DFT results

formula & space group & system & functional & remark & principal ¹⁴N hyperfine value (smallest in size) [MHz] & principal ¹⁴N hyperfine value (middle in size) [MHz] & principal ¹⁴N hyperfine value (largest in size) [MHz] & core-polarization part of the isotropic ¹⁴N hyperfine coupling [MHz] \\
\hline
wurtzite AlN & P63mc & Os on Al's site, charge -1, spin 1, about C3v symmetry, nucleus: N with 3 Al at 1.82 to 1.85 Å and 1 Os at 2.12 Å, 2.12 Å from the atom with the most spin, mean of 3 alike & HSE06 hybrid DFT & - & -0.68 & 2.63 & 4.49 & -2.03 \\
h-BN & P63/mmc & B on N's site next to interstitial H, at the measured lattice, charge 0, spin 1/2, about Cs symmetry, nucleus: N with 3 B at 1.43 to 1.46 Å, 2.55 Å from the atom with the most spin, mean of 2 alike & HSE06 hybrid DFT & - & 2.30 & 2.35 & 6.46 & -1.17 \\
hexagonal gallium mononitride & - & arsenic substituting for nitrogen paired with iron substituting for gallium, charge +1, spin 2, about C3v symmetry, nucleus: N with 4 Ga at 1.97 to 2.00 Å, 2.66 Å from the atom with the most spin & HSE06 hybrid DFT & may be spin-contaminated & 0.59 & 0.59 & 1.91 & -0.28 \\